Task: estimate the r²SCAN+rVV10+SOC result for NaCuInGaTe4 (I-4) (on the lattice of AgCuInGaTe4).
Answer: computed direct band gap 0.849 eV

Q: What does GGA-PBEsol give for hexagonal Co$_3$Si (P6$_3$/mmc) (+1% biaxial strain in the (10-10) plane)?
A: The atomic volume is 10.2 Å³/atom.

Task: estimate the GGA-PBEsol result for PbGeSi6 (R3m).
Answer: formation enthalpy 0.17 eV per atom

Q: What does optPBE-vdW give for trigonal BaLaNi$_2$Bi$_2$ (P$\bar{3}$m1)?
A: The atomic volume is 27.9 Å³/atom.